Au2 Ga1 Mg1 (P63/mmc, hexagonal) by PBEsol + Boltzmann transport (remark: the same calculation in r2SCAN missed its lab check) -> phonon-limited electron mean free path at 295 K along the a axis, calculated as ρλ divided by the phonon-limited resistivity 17.5 nm, c-axis electron mean free path at 295 K, ρλ/ρph 13.7 nm, current-weighted average electronic mean free path in the a direction at 295 K 18.3 nm, current-weighted electron mean free path along the c axis at 295 K 14.6 nm
amorphous SiO2 bearing 4.1 OH per nm², with adsorbed CF3, coverage 0.69 per nm², reacted: split into CF2 (on O) and F (on Si), 1 C-F bond opened by HSE06-D3//r2SCAN+rVV10 (remark: the same calculation in r2SCAN+rVV10 missed its lab check; one small patch, and a learned potential made the glass; the surface is metastable, as it has a lower form; other products may be lower) -> energy change on reactive adsorption of the gas-phase molecule (negative if exothermic) -1.37 eV
alpha-GeTe, germanium-site gallium (Ga_Ge), in the growth that favours it most, with chemical potentials relative to the elements of -0.83 eV for Ga and 0 eV for Ge by r2SCAN+rVV10 with HSE06 band edges (remark: not checked against measurements) -> defect formation energy of the +1 charge state for EF at the valence band edge 0.92 eV, defect formation energy of the -1 charge state for EF at the valence band edge 0.78 eV, E_form (EF at midgap) 0.42 eV
OH-terminated amorphous HfO2 (6.7 OH nm⁻²), reaction [C5H7O2]* + Hf(NEtMe)4 → NEtMe* + [C5H7O2]Hf(NEtMe)3* (Hf(NEtMe)4 = tetrakis(ethylmethylamido)hafnium) at a full inhibitor layer of acetylacetone (enol) (bound by Hacac + OH* → C5H7O2* + H2O; 3.3 per nm²), less one molecule per cell,, 1.19 nm² cell by HSE06-D3(BJ)//r2SCAN+rVV10 (remark: not checked against measurements; one patch of a glass that a learned potential made; other bonds change too) -> ΔEr for forming the adsorbed products from the non-interacting reactants 0.02 eV
thermal ALD of Rh on Rh(211) from Rh(acac)3, then N2H4, doses: 10 Pa for 2 s then 100 Pa for 10 s, with 5 s purges, acac: acetylacetonate by a mean-field microkinetic model on r2SCAN+rVV10//rev-vdW-DF2 (worse than guessing on published processes) (remark: this model missed its lab check; every site acts as a step edge in the model; the model has no sink for the precursor's carbon, so any that stays limits growth; the slab's lower magnetic state isn't used; self-limited growth) -> net growth per cycle (GPC) of Rh at 300 °C 0.90 atoms/nm², net growth per cycle (GPC) of Rh at 400 °C 0.78 atoms/nm²
Al2O3 (amorphous, 7.2 surface F per nm²), Co atom (bonded to 7 C) of intact adsorbed CoCp(CO)2, coverage 0.90 per nm² by HSE06 ΔSCF on r2SCAN+rVV10 geometries (remark: not checked against measurements; one small patch, and a learned potential made the glass; the surface is metastable, as it has a lower form; a bond of the surface opens; less sure for a transition metal in a compound) -> core-level Co 2p3/2 binding-energy shift (relative to Co bonded to 7 C in gaseous CoCp(CO)2) 0.83 eV
low-density a-InGaZnO4 (ρ = 5.24 g/cm³), O atom (bonded to 1 In, 2 Ga and 1 Zn; 3.54 Å from the defect) at interstitial H (charge -1; as H on metal; nearest metals Ga at 1.6 Å, In at 2.7 Å, Ga at 2.7 Å, Ga at 2.9 Å and Zn at 2.9 Å) by HSE06 on r2SCAN geometries (remark: such values missed their lab check; a learned potential made the glass; usually not the lowest form at this charge) -> C_Q (e²qQ/h) of ¹⁷O -2.82 MHz
ZnO(0001) (wurtzite, hydroxylated, bridging OH 5.6/nm²), band of the antisymmetric Mo-O stretch of O bonded to Mo and Zn (one mode per cell) at the reacting site after the step O-H* + MoO2Cl2 → O-MoO2Cl* + HCl, 1.1 nm² cell by DFT-PBEsol (remark: the slab has an unscreened polarization field; the product may have lower forms) -> mean internuclear distance r of the bonds taking part in the stretch 1.787 Å
the reaction C2H6* → C2H5* + H* on Co/Si-terminated CoSi(100) by optB88-vdW//rev-vdW-DF2 (remark: the same calculation in rev-vdW-DF2 missed its lab check) -> energy barrier for the surface reaction from the adsorbed initial state 0.76 eV, TS energy vs. gas-phase reactant 0.36 eV
SiCl2I_ads → SiClI_ads + Cl_ads on silicon-terminated CoSi2(111) by harmonic transition-state theory on rev-vdW-DF2 (remark: this method missed its lab check on barriers) -> log10(kf/s⁻¹) at 200 °C 9.4, log10(kf/s⁻¹) at 300 °C 9.9, log10(kf/s⁻¹) at 400 °C 10.4, 300 °C reverse rate constant per site at unit coverages, log10(k/s⁻¹) 10.2
As-substituted 4H-SiC (P63mc, dopant concentration 7.6×10²⁰ cm⁻³, 1.56% of Si positions), periodic array of neutral dopants, site beside 4 C (quasi-cubic), at the undoped r2SCAN lattice, site symmetry 3m, no spin-orbit coupling by HSE06 on r2SCAN geometries (remark: not checked against measurements; another form is close in energy, and other methods may prefer it) -> electron Fermi energy (EF − Ec) with the donors replaced by host atoms and their electrons compensated by jellium 0.291 eV
bare TiN(100), bis(cyclopentadienyl)dihydridomolybdenum adsorbed on a full inhibitor layer of acetylacetone (enol) (bound by Hacac → C5H7O2* + ½ H2; 3.4 per nm²), less one molecule per cell,, 1.78 nm² cell by r2SCAN+rVV10 (remark: not checked against measurements) -> energy of molecular adsorption, with negative values meaning bound -0.53 eV
Ta (Im-3m), interstitial C at the 1/2⟨111⟩ edge dislocation, Burgers vector 1/2⟨111⟩, line along ⟨112⟩, glide plane (110), one defect per 8.0 Å of line by RPBE on PBEsol geometries (remark: the same calculation in r2SCAN missed its lab check) -> defect–dislocation binding energy, positive for attraction 0.45 eV
aqueous Si(OSiH3)(OH)2-OH + HF + H3O⁺ reaction (Si–O cleavage, SiO2 cluster model), 3 further explicit waters, etchant at 1 mol/L, its parts already together, associative path by ωB97M-V/SMD//B3LYP-D4 (remark: this method missed its lab check; the change with temperature is unreliable) -> Gibbs free energy barrier at 80 °C (largest rise from the reactants or any preceding minimum) 75.3 kJ mol⁻¹, lg(k/s⁻¹) per bond from Eyring theory at 80 °C and c(preassociated etchant) = 1 mol/L 1.7
Σ49 (853)[-111] symmetric tilt grain boundary in bcc Mo by PBEsol + Landauer transport (remark: the same calculation in r2SCAN missed its lab check) -> RA product 0.804 fΩ m², average probability of electron reflection 49.8 %, specific Landauer conductance (per unit area) 0.6197 ×10¹⁵ S/m²
zinc blende Si0.5Ge0.5 (F-43m, cubic), silicon-site palladium (Pd_Si), an ordered alloy, net spin 1 μB at charge +1 and 0 μB at charge 0 by DD-r2SCAN (remark: the same atoms are lower as another defect; the spin is unsure; such values missed their lab check) -> emission FWHM at 0 K for electron capture in charge state +1 0.09 eV, emission linewidth at 0 K for hole capture by the 0 charge state 0.09 eV
wurtzite AlN (P63mc, hexagonal), aluminum-site magnesium (Mg_Al), charge 0, spin 1/2, about C3v symmetry, nucleus: Al with 4 N at 1.87 to 1.91 Å, 1.91 Å from the atom with the most spin, mean of 3 alike by DFT-HSE06 (remark: the isotropic part lacks core polarization) -> ²⁷Al Fermi contact coupling A_iso -25.8 MHz, ²⁷Al dipolar hyperfine coupling b (A∥ = a_iso + 2b) 1.05 MHz
W (Im-3m, cubic), Co on W's site at the 1/2⟨111⟩ 71° mixed dislocation, Burgers vector 1/2⟨111⟩, line along ⟨111⟩, glide plane (110), one defect per 8.2 Å of line by DFT-PBEsol -> bulk value of the shortest Co bond length 2.72 Å, Löwdin atomic charge on Co (bulk) 0.51 e, m_Hirshfeld(Co) in the bulk 1.48 Bohr magnetons
Si30C10O55H30 model of organosilicate glass (SiCOH) with a methyl-to-silicon ratio of 1:3, reaction Si-O + H2O → Si-OH + H-O of one molecule with one Si-O bond, at one 1.62 Å bond picked for a low transition state, with the attacked Si bonded to 4 O, and the leaving O to 2 Si at an angle of 122° to the bond by PBE0-D3(BJ) on r2SCAN+rVV10 geometries (remark: the same calculation in r2SCAN+rVV10 missed its lab check on reaction energies; the glass is a bond-switching model) -> ΔrE relative to the infinitely separated molecule and glass, negative if exoergic -0.25 eV
the reaction AlHI* → AlI* + H* on Cu(111) by harmonic transition-state theory on rev-vdW-DF2 (remark: this method missed its lab check on barriers) -> 300 °C reverse rate constant per site at unit coverages, log10(k/s⁻¹) 10.8
reaction Ti(C6H6)2(g) + 3/2 [AlI3]2(g) + 9/2 H2(g) → Al3Ti(s) + 2 C6H6(g) + 9 HI(g) by rev-vdW-DF2 (remark: this method missed its lab check, putting depositions too far uphill) -> ZPE-uncorrected reaction energy (electronic energies only) 8.16 eV, reaction free energy at 200 °C with each gas at 1 bar 5.11 eV, reaction free energy at 300 °C with each gas at 1 bar 4.53 eV, reaction free energy at 400 °C with each gas at 1 bar 3.97 eV
clean (0001) surface of ruthenium, C atom (in C5H7CuO2; bonded to 3 H and C; C-C 1.51 Å) of the adsorbed product of the step Cu(acac)2 → Cu(acac)* + acac*, coverage 0.99 per nm² by r2SCAN+rVV10 (remark: the product may have lower forms) -> shortest C–H bond 1.09 Å, maximum C–H bond length 1.13 Å, height above the topmost non-hydrogen atom of the adsorbate-free surface 2.6 Å
added indium atom in amorphous SiOₓ at x = 1.5, charge +1, mean over cells' lowest sites by DFT-r2SCAN (remark: the glass is a bond-switching model) -> total magnetisation 0 Bohr magnetons
aqueous [VOF2(HF)(H2O)2]⁺ ion, distorted octahedral, singlet by B3LYP-D4/C-PCM with no outer waters -> distance from the most positive H to its bonded F atom 0.941 Å, zero-point vibrational energy 182.7 kJ mol⁻¹, vanadium coordination number (CN) 6